Simulation summary

Y2LuScS6 (space group C2/m)
functional: PET-OMat-S (machine-learned potential)
transverse elastic wave velocity in the polycrystal: 2.937 km s⁻¹
θ_D from elastic constants: 349.6 K

Rb2WClI3Br2 (space group Cm)
functional: PBEsol
transverse elastic wave velocity in the polycrystal: 1.030 km s⁻¹
θ_D from elastic constants: 105.4 K

MnCo4Ni4 (space group I4/mmm)
functional: PBEsol
transverse elastic wave velocity in the polycrystal: 3.309 km s⁻¹
θ_D from elastic constants: 500.7 K

MnPt4Co2Ni2 (space group Immm)
functional: SevenNet-0 (machine-learned potential)
transverse elastic wave velocity in the polycrystal: 1.847 km s⁻¹
θ_D from elastic constants: 261.8 K

Na4NiPtSe4 (space group Cm)
functional: r2SCAN
transverse elastic wave velocity in the polycrystal: 1.773 km s⁻¹
θ_D from elastic constants: 211.1 K

Mn2Hf2ZrS8 (space group C2)
functional: PET-OMat-S (machine-learned potential)
transverse elastic wave velocity in the polycrystal: 2.208 km s⁻¹
θ_D from elastic constants: 264.2 K

Ru2RhCo3 (space group P3m1)
functional: r2SCAN
transverse elastic wave velocity in the polycrystal: 3.238 km s⁻¹
θ_D from elastic constants: 465.9 K

CdHg6SeTe4S2 (space group Cm)
functional: Stillinger-Weber (force field)
transverse elastic wave velocity in the polycrystal: 1.515 km s⁻¹
θ_D from elastic constants: 162.7 K